Computed values

r2SCAN+rVV10 gives an unsupported 5-cation-layer HfO$_2$ (111) slab cleaved from the centrosymmetric orthorhombic Pbcn phase (hkl for a 4.9 × 5.7 × 5.2 Å cell, ε$_{biax}$ = +1.5%, bare) (remark: not checked against measurements) a bulk stress σ$_{xx}$ at the same strain (x along the 7.25 Å in-plane cell edge, tension positive) of 5.62 GPa, a σ$_{22}$ for bulk material strained to match the film (axis 2 in-plane and perpendicular to the 7.25 Å cell edge, tension positive) of 4.68 GPa, a magnitude of the in-plane shear stress along the 7.25 Å cell edge in the bulk crystal at the same strain of 0.58 GPa, a surface stress along the 7.25 Å cell edge (tensile positive) of 1.09 N/m, a surface stress in the in-plane direction orthogonal to the 7.25 Å edge of the surface cell (positive values tensile) of 1.10 N/m and a surface shear stress magnitude along the 7.25 Å cell vector of 0.61 N/m.